DFT results

Q: What does DFT-PBEsol give for Li2AuGe (F-43m, #216) (at 4.5 GPa)?
A: The DOS near E_F (about ±0.2 eV) is 0.241 states/eV per atom and the average electron speed at the Fermi level is 10.16 10⁵ m/s.